## BeCu₂I₄ (space group I4̄2m), neutral beryllium interstitial (Beᵢ), 35-site supercell
r²SCAN results
largest shift of a host atom: 3.184 Å

## Hf₆VSb₂ (space group P31m), neutral antimony vacancy (Vac_Sb), 27 atoms per supercell, pure elements as reference
GGA-PBEsol results
formation energy: 3.8 eV

## Mn3N (space group P-6m2), (11-20) surface, 5.1 Å film
r²SCAN results
remark: doubtful
mean distance to the nearest neighbour: 2.047 Å
distance between the film's outermost nuclei: 4.662 Å
shortest distance between two atoms: 1.899 Å

## AgCuNiSn (space group Ama2), (010) slab, 13.4 Å thick film
SevenNet-l3i5 (machine-learned potential) results
surface energy: 0.7 J/m2

## In₃Se (space group R3̄m), (101̄0) slab, 3.4 Å thick film
r2SCAN+D3(BJ) results
remark: doubtful
work function: 4.3 eV

## AuHS (space group Aem2), 2D sheet, thickness 1 layer
r²SCAN results
electron affinity: 2.6 eV

## Nb₃Pd₂ (space group I4/mmm), neutral palladium vacancy (VPd), 25-site supercell
GGA-PBEsol results
density of states within about 0.4 eV of the Fermi level: 0.794 states/eV per atom

## Ta₇NbC₄ (space group Pm)
AM05 results
remark: doubtful: it includes the strain energy of another functional's geometry
energy of mixing from Nb2C and Ta2C in the Pnma structure: 3.250 meV/atom